First-principles data

## ScPS$_4$ (scandium thiophosphate), neutral sulfur vacancy (site 2 of 4) in a sheet, 36-site supercell, all Δμ = 0 relative to the elemental phases
BEEF-vdW results
remark: doubtful: it includes the strain energy of another functional's geometry
defect formation enthalpy ΔH$_f$: 1.14 eV

## tetragonal HfRh$_4$Zn$_2$Ga [P4/mmm], neutral hafnium on the rhodium site, 32-site supercell, all Δμ = 0 relative to the elemental phases
r2SCAN+SOC results
remark: doubtful: it includes the strain energy of another functional's geometry
defect formation enthalpy ΔH$_f$: 2.24 eV

## tetragonal TaPd$_9$Sb$_2$ [P4/mmm], neutral tantalum on the palladium site (site 4 of 4), 24-site supercell, all Δμ = 0 relative to the elemental phases
HSE06 results
remark: doubtful: it includes the strain energy of another functional's geometry
defect formation enthalpy ΔH$_f$: 0.90 eV

## orthorhombic CaMnOS [Cmc2$_1$], neutral hydrogen interstitial, 32-site supercell, all Δμ = 0 relative to the elemental phases
PBEsol results
remark: not the ground state
defect formation enthalpy ΔH$_f$: 0.11 eV

## monoclinic V$_2$W$_3$N$_5$ [Cm], neutral vanadium vacancy (site 1 of 2), 30-site supercell, all Δμ = 0 relative to the elemental phases
HSE06 results
remark: doubtful: it includes the strain energy of another functional's geometry
defect formation enthalpy ΔH$_f$: 0.29 eV

## rhombohedral Ti$_2$Hf$_3$C$_3$N$_2$ [R3m], neutral hydrogen interstitial, 40-site supercell, all Δμ = 0 relative to the elemental phases
PBEsol results
defect formation enthalpy ΔH$_f$: 1.17 eV

## trigonal HfZrTi$_4$N$_6$ [P3m1], neutral zirconium vacancy, 48-site supercell, all Δμ = 0 relative to the elemental phases
HSE06 results
remark: doubtful: it includes the strain energy of another functional's geometry
defect formation enthalpy ΔH$_f$: 2.54 eV

## tetragonal CuZnCr$_4$S$_8$ [I-4m2], neutral chromium vacancy, 28-site supercell, all Δμ = 0 relative to the elemental phases
r2SCAN results
defect formation enthalpy ΔH$_f$: 5.04 eV

## orthorhombic Ba$_3$SnS$_4$ [Pmm2], neutral sulfur vacancy (next to 5 Ba and 1 Sn), 32-site supercell, all Δμ = 0 relative to the elemental phases
PBEsol results
defect formation enthalpy ΔH$_f$: 3.71 eV

## GaAl5As5Sb [P3m1], neutral As vacancy (site 2 of 5), 48-atom cell, from the pure elements
LDA results
remark: doubtful: it includes the strain energy of another functional's geometry
defect formation enthalpy ΔH$_f$: 3.07 eV

## Pt4NiCuAl9 [Cm], neutral Pt vacancy (site 1 of 4), 45-atom cell, from the pure elements
HSE06 results
remark: doubtful: it includes the strain energy of another functional's geometry
defect formation enthalpy ΔH$_f$: 2.25 eV

## rhombohedral RbZn$_4$P$_3$ [R-3m], neutral zinc vacancy (4-fold site), 32-site supercell, all Δμ = 0 relative to the elemental phases
MACE-MPA-0 (machine-learned potential) results
defect formation enthalpy ΔH$_f$: 0.92 eV

## orthorhombic Sr$_2$CaGa$_2$Ge$_2$ [Immm], neutral calcium vacancy, 35-site supercell, all Δμ = 0 relative to the elemental phases
PBEsol results
defect formation enthalpy ΔH$_f$: 2.86 eV

## orthorhombic Ba$_4$GeP [Fddd], neutral germanium vacancy, 24-site supercell, all Δμ = 0 relative to the elemental phases
SevenNet-l3i5 (machine-learned potential) results
defect formation enthalpy ΔH$_f$: 1.22 eV

## hexagonal CaRh$_6$Ge$_3$Sb [P-6m2], neutral rhodium vacancy (11-fold site), 33-site supercell, all Δμ = 0 relative to the elemental phases
r2SCAN results
defect formation enthalpy ΔH$_f$: 1.59 eV

## monoclinic Y$_6$SiTe$_3$S$_2$ [C2/m], neutral silicon on the tellurium site (site 2 of 2), 36-site supercell, all Δμ = 0 relative to the elemental phases
r2SCAN results
defect formation enthalpy ΔH$_f$: 1.55 eV

## monoclinic In$_2$Ga$_3$P$_3$Sb$_2$ [Cm], neutral phosphorus vacancy (next to 4 Ga), 30-site supercell, all Δμ = 0 relative to the elemental phases
r2SCAN results
remark: doubtful
defect formation enthalpy ΔH$_f$: 2.39 eV

## monoclinic Hf$_4$ZnN$_2$ [P2$_1$/m], neutral zinc vacancy, 28-site supercell, all Δμ = 0 relative to the elemental phases
PBEsol results
defect formation enthalpy ΔH$_f$: 1.58 eV

## monoclinic GaAl$_5$As$_3$Sb$_3$ [Pm], neutral aluminum on the antimony site (site 2 of 3), 48-site supercell, all Δμ = 0 relative to the elemental phases
r2SCAN results
defect formation enthalpy ΔH$_f$: 2.80 eV

## triclinic AgHgF$_6$ [P-1], neutral interstitial fluorine, 32-site supercell, all Δμ = 0 relative to the elemental phases
r2SCAN results
defect formation enthalpy ΔH$_f$: 0.42 eV

## hexagonal CaZnGe [P6$_3$/mmc], neutral zinc on the germanium site, 24-site supercell, all Δμ = 0 relative to the elemental phases
r2SCAN+SOC results
defect formation enthalpy ΔH$_f$: 1.42 eV

## tetragonal Mo$_2$RhPt [P4/mmm], neutral molybdenum on the platinum site, 32-site supercell, all Δμ = 0 relative to the elemental phases
rev-vdW-DF2 results
remark: doubtful: it includes the strain energy of another functional's geometry
defect formation enthalpy ΔH$_f$: 1.34 eV

## Ca6GeO8 [Fm-3m], neutral Li interstitial, 30-atom cell, from the pure elements
rMS-RPBEl results
remark: doubtful: it includes the strain energy of another functional's geometry
defect formation enthalpy ΔH$_f$: 0.12 eV

## MgScCo4B4 [P4/mmm], neutral Mg vacancy, 40-atom cell, from the pure elements
TM results
remark: doubtful: it includes the strain energy of another functional's geometry
defect formation enthalpy ΔH$_f$: 3.08 eV